r2SCAN meta-GGA run on amorphous gallium zinc oxide with an atomic Ga:Zn ratio of 1:2, H on metal at an O vacancy holding one H (charge -1; with two electrons trapped on metals) (remark: such values missed their lab check, which had only other elements; a learned potential made the glass; some sites may ionize in a larger cell; some sites include a lasting rearrangement of the glass; most sites are probably less stable than at charge +1) finished: mean magnitude of the ²H quadrupolar coupling constant C_Q over 23 sites = 0.067 MHz, magnitude of the ²H NQCC C_Q, lowest of 23 sites = 0.028 MHz, maximum magnitude of the ²H quadrupolar coupling constant C_Q over 23 sites = 0.089 MHz, SD (1σ) of abs(C_Q) for ²H over 23 sites = 0.014 MHz, ²H quadrupole coupling constant magnitude C_Q averaged over the 5 sites where the ²H bonds to 1 Ga = 0.077 MHz, mean absolute value of C_Q(H-2) over the 5 sites bonded to 1 Ga plus 1 Zn = 0.078 MHz
ωB97X-D3(BJ) run on product complex of the gas-phase ligand exchange Hf(N(CH3)2)4 + AlI3 → Hf(N(CH3)2)3I + Al(N(CH3)2)I2, S = 0 finished: scissile Hf–N bond distance = 2.36 Å, Mayer bond order of the Hf–N bond broken in the reaction = 0.49, scissile Al–I bond distance = 5.20 Å, Mayer bond order of the Al–I bond broken in the reaction = 0.00, hafnium–iodine distance for the bond that the reaction forms = 2.78 Å, Mayer bond order for the hafnium–iodine bond established in the course of the reaction = 1.06
r²SCAN+rVV10 run on CO adsorbed on the bare (110) facet of Nb, undissociated, 0.81 molecules/nm² finished: net Bader charge of the adsorbate = -1.57 e, ΔΦ = 0.01 eV
r²SCAN+rVV10 run on anion-doped polar o-ZrO₂ with 3.12% of the anion sites occupied by C and 3.12% of the O sites vacant as charge compensation, σ = 0, Zr₃₂C₂O₆₀ supercell finished: effective coordination of Zr atoms = 6.5, mean Zr bond length = 2.148 Å, effective coordination of O atoms = 3.4, mean O bond length = 2.147 Å, effective coordination of C atoms = 3.9, mean C bond length = 2.175 Å